* ZrPd₂Au (space group I4/mmm, #139), Cu_Pd, 1/16 substitution: LDA mean density of states in a window of roughly ±0.4 eV centred on EF 0.377 states/eV per atom
* Hf3Co3Ga (space group Cmcm), Sn substituting for Ga, 1 in 6: HSE06 (remark: doubtful: it includes the strain energy of another functional's geometry) substitution energy E_sub 0.74 eV
* Cu₃VSTe₃ (space group R3m, #160): PBEsol Debye temperature from elastic wave velocities 232.3 K
* LiNbTe₂ (space group P6₃/mmc, #194): DD-r2SCANH theoretical widest band gap in the vicinity of the Fermi level 0.888 eV, theoretical ε(lowest unoccupied) − ε(highest occupied) 0.888 eV